α-cristobalite SiO2(101) with 4.9 single silanols per nm², Si atom (in C2H7O2Si; bonded to O and 2 C, and to O of the surface) of the adsorbed product of the step O-SiMe2(NMe2)* + H2O2 → O-SiMe2(OOH)* + HNMe2 (earlier: SiMe2(NMe2)2 binds at O-H and loses NMe2 as HNMe2), coverage 0.61 per nm² | HSE06 ΔSCF on r2SCAN+rVV10 geometries (remark: not checked against measurements; the product may have lower forms) | core-level Si 2p3/2 binding-energy shift (relative to Si bonded to 2 N and 2 C in gaseous SiMe2(NMe2)2): 1.34 eV